HSE06 run on RbCO2N4 in C2/c finished: calculated band gap E_g = 2.38 eV
r2SCAN+U run on BaMg2(PO4)2 in I41/acd finished: calculated band gap E_g = 6.58 eV
HSE06 run on K4OI2 in I4/mmm finished: calculated band gap E_g = 2.49 eV
DD-RSH-CAM with spin-orbit coupling run on Na4Sc3InSi8O24 in P2 finished: calculated band gap E_g = 8.90 eV
DD-RSH-CAM with spin-orbit coupling run on weberite-type La3TaO7 finished: calculated band gap E_g = 6.13 eV [measured: band gap 4.6 eV (orthorhombic weberite)]
HSE06+D3 run on Al5As3S3 in Cm finished: calculated band gap E_g = 2.33 eV
HSE06 run on Sb2SiTe4 in R-3m finished: calculated band gap E_g = 0.28 eV
HSE06 run on MgCdZn2Se4 (magnesium cadmium zinc selenide) in I-42m finished: calculated band gap E_g = 2.35 eV
DD-RSH-CAM with spin-orbit coupling run on ordered Mg0.5Cd0.5Te in P-4m2 finished: calculated band gap E_g = 2.62 eV
HSE06 run on Zn3AuGaS5 (zinc gold gallium sulfide) in P1 finished: calculated band gap E_g = 2.45 eV
HSE06 run on Tl2Ti4O9 (thallium titanium oxide) in C2/m finished: calculated band gap E_g = 3.82 eV
G0W0 with spin-orbit coupling run on GeSeS in P21/c finished: calculated band gap E_g = 3.08 eV